Calculated properties

r2SCAN+rVV10 with HSE06 band edges run on I4/mmm Dy2O2Te(103) on P-4m2 AlInAs2(112) [zincblende (110)] (remark: 4f levels left out) finished: valence band discontinuity ΔEv (positive if higher in the film) = -0.299 eV, conduction band discontinuity ΔEc (positive if higher in the film) = -0.0296 eV
r2SCAN+rVV10 with HSE06 band edges run on I41/amd ZrSiO4(100) on P63/mmc MoSe2(0001) finished: valence band discontinuity ΔEv (positive if higher in the film) = -3.55 eV, conduction band discontinuity ΔEc (positive if higher in the film) = 1.54 eV